First-principles data

Q: What does PBEsol give for Ga on the Si site (Ga_Si) in willemite-II Si3N4 [No. 220] (sublattice concentration 1/12)?
A: The substitution energy is 3.08 eV.

Q: What does r²SCAN give for Zr on the Hf site (Zr_Hf) in Hf1 N1 Ti1 [No. 65] (sublattice concentration 1/8) (remark: doubtful: it includes the strain energy of another functional's geometry)?
A: The substitution energy is 0.08 eV.